{"compound": "Sc2HfB6", "space_group": "P6/mmm", "system": "spin-orbit: if heavy", "method": "Ziman's formula (on r²SCAN's electron-phonon coupling, with PBEsol's spin-orbit correction)", "rise of the phonon-limited resistivity with temperature at 300 K in r2SCAN, with any correction for spin-orbit coupling [% per K]": 0.553}
{"compound": "TaMoB2", "space_group": "Amm2", "system": "spin-orbit: if heavy", "method": "Ziman's formula (on r²SCAN's electron-phonon coupling, with PBEsol's spin-orbit correction)", "rise of the phonon-limited resistivity with temperature at 300 K in r2SCAN, with any correction for spin-orbit coupling [% per K]": 0.430}
{"compound": "Rh2Te", "space_group": "I4/mmm", "system": "spin-orbit: if heavy", "method": "Ziman's formula (on r²SCAN's electron-phonon coupling, with PBEsol's spin-orbit correction)", "rise of the phonon-limited resistivity with temperature at 300 K in r2SCAN, with any correction for spin-orbit coupling [% per K]": 0.347}
{"compound": "La3Bi2Te3", "space_group": "P4/nmm", "system": "spin-orbit: if heavy", "method": "Ziman's formula (on r²SCAN's electron-phonon coupling, with PBEsol's spin-orbit correction)", "rise of the phonon-limited resistivity with temperature at 300 K in r2SCAN, with any correction for spin-orbit coupling [% per K]": 0.342}
{"compound": "Ir8ZnAl7", "space_group": "Pm-3m", "system": "spin-orbit: if heavy", "method": "Ziman's formula (on r²SCAN's electron-phonon coupling, with PBEsol's spin-orbit correction)", "rise of the phonon-limited resistivity with temperature at 300 K in r2SCAN, with any correction for spin-orbit coupling [% per K]": 0.397}
{"compound": "CsHf3Bi5", "space_group": "P6/mmm", "system": "spin-orbit: if heavy", "method": "Ziman's formula (on r²SCAN's electron-phonon coupling, with PBEsol's spin-orbit correction)", "rise of the phonon-limited resistivity with temperature at 300 K in r2SCAN, with any correction for spin-orbit coupling [% per K]": 0.341}
{"compound": "MgHf3N4", "space_group": "Pm-3m", "system": "spin-orbit: if heavy", "method": "Ziman's formula (on r²SCAN's electron-phonon coupling, with PBEsol's spin-orbit correction)", "rise of the phonon-limited resistivity with temperature at 300 K in r2SCAN, with any correction for spin-orbit coupling [% per K]": 0.424}
{"compound": "Ac2MgCd3Al4", "space_group": "P-4m2", "system": "spin-orbit: if heavy", "method": "Ziman's formula (on r²SCAN's electron-phonon coupling, with PBEsol's spin-orbit correction)", "rise of the phonon-limited resistivity with temperature at 300 K in r2SCAN, with any correction for spin-orbit coupling [% per K]": 0.364}
{"compound": "Pt3Zn2Ga", "space_group": "P4/mmm", "system": "spin-orbit: if heavy", "method": "Ziman's formula (on r²SCAN's electron-phonon coupling, with PBEsol's spin-orbit correction)", "rise of the phonon-limited resistivity with temperature at 300 K in r2SCAN, with any correction for spin-orbit coupling [% per K]": 0.346}
{"compound": "Li2PdSn", "space_group": "F-43m", "system": "spin-orbit: if heavy", "method": "Ziman's formula (on r²SCAN's electron-phonon coupling, with PBEsol's spin-orbit correction)", "rise of the phonon-limited resistivity with temperature at 300 K in r2SCAN, with any correction for spin-orbit coupling [% per K]": 0.366}
{"compound": "Sc2SbAs", "space_group": "R-3m", "system": "spin-orbit: if heavy", "method": "Ziman's formula (on r²SCAN's electron-phonon coupling, with PBEsol's spin-orbit correction)", "rise of the phonon-limited resistivity with temperature at 300 K in r2SCAN, with any correction for spin-orbit coupling [% per K]": 0.379}
{"compound": "CaZrSb", "space_group": "P4/nmm", "system": "spin-orbit: if heavy", "method": "Ziman's formula (on r²SCAN's electron-phonon coupling, with PBEsol's spin-orbit correction)", "rise of the phonon-limited resistivity with temperature at 300 K in r2SCAN, with any correction for spin-orbit coupling [% per K]": 0.360}
{"compound": "LiPtAl2", "space_group": "Fm-3m", "system": "spin-orbit: if heavy", "method": "Ziman's formula (on r²SCAN's electron-phonon coupling, with PBEsol's spin-orbit correction)", "rise of the phonon-limited resistivity with temperature at 300 K in r2SCAN, with any correction for spin-orbit coupling [% per K]": 0.399}
{"compound": "Zr2TaB6", "space_group": "P6/mmm", "system": "spin-orbit: if heavy", "method": "Ziman's formula (on r²SCAN's electron-phonon coupling, with PBEsol's spin-orbit correction)", "rise of the phonon-limited resistivity with temperature at 300 K in r2SCAN, with any correction for spin-orbit coupling [% per K]": 0.493}
{"compound": "W5Si9P", "space_group": "I4mm", "system": "spin-orbit: if heavy", "method": "Ziman's formula (on r²SCAN's electron-phonon coupling, with PBEsol's spin-orbit correction)", "rise of the phonon-limited resistivity with temperature at 300 K in r2SCAN, with any correction for spin-orbit coupling [% per K]": 0.382}
{"compound": "MgTa3B8", "space_group": "P6/mmm", "system": "spin-orbit: if heavy", "method": "Ziman's formula (on r²SCAN's electron-phonon coupling, with PBEsol's spin-orbit correction)", "rise of the phonon-limited resistivity with temperature at 300 K in r2SCAN, with any correction for spin-orbit coupling [% per K]": 0.441}
{"compound": "ScHfZrN3", "space_group": "Imm2", "system": "spin-orbit: if heavy", "method": "Ziman's formula (on r²SCAN's electron-phonon coupling, with PBEsol's spin-orbit correction)", "rise of the phonon-limited resistivity with temperature at 300 K in r2SCAN, with any correction for spin-orbit coupling [% per K]": 0.455}
{"compound": "Hf2NbHgB4", "space_group": "P-6m2", "system": "spin-orbit: if heavy", "method": "Ziman's formula (on r²SCAN's electron-phonon coupling, with PBEsol's spin-orbit correction)", "rise of the phonon-limited resistivity with temperature at 300 K in r2SCAN, with any correction for spin-orbit coupling [% per K]": 0.406}
{"compound": "La2Ga2Te", "space_group": "R-3m", "system": "spin-orbit: if heavy", "method": "Ziman's formula (on r²SCAN's electron-phonon coupling, with PBEsol's spin-orbit correction)", "rise of the phonon-limited resistivity with temperature at 300 K in r2SCAN, with any correction for spin-orbit coupling [% per K]": 0.352}
{"compound": "BaAu2", "space_group": "P6/mmm", "system": "spin-orbit: if heavy", "method": "Ziman's formula (on r²SCAN's electron-phonon coupling, with PBEsol's spin-orbit correction)", "rise of the phonon-limited resistivity with temperature at 300 K in r2SCAN, with any correction for spin-orbit coupling [% per K]": 0.338}
{"compound": "TaMoN", "space_group": "P4/nmm", "system": "spin-orbit: if heavy", "method": "Ziman's formula (on r²SCAN's electron-phonon coupling, with PBEsol's spin-orbit correction)", "rise of the phonon-limited resistivity with temperature at 300 K in r2SCAN, with any correction for spin-orbit coupling [% per K]": 0.387}
{"compound": "TaNbMo2", "space_group": "Fm-3m", "system": "spin-orbit: if heavy", "method": "Ziman's formula (on r²SCAN's electron-phonon coupling, with PBEsol's spin-orbit correction)", "rise of the phonon-limited resistivity with temperature at 300 K in r2SCAN, with any correction for spin-orbit coupling [% per K]": 0.374}
{"compound": "CsHf3Bi4Sb", "space_group": "P6/mmm", "system": "spin-orbit: if heavy", "method": "Ziman's formula (on r²SCAN's electron-phonon coupling, with PBEsol's spin-orbit correction)", "rise of the phonon-limited resistivity with temperature at 300 K in r2SCAN, with any correction for spin-orbit coupling [% per K]": 0.342}
{"compound": "Pt2TeSe2", "space_group": "R-3m", "system": "spin-orbit: if heavy", "method": "Ziman's formula (on r²SCAN's electron-phonon coupling, with PBEsol's spin-orbit correction)", "rise of the phonon-limited resistivity with temperature at 300 K in r2SCAN, with any correction for spin-orbit coupling [% per K]": 0.355}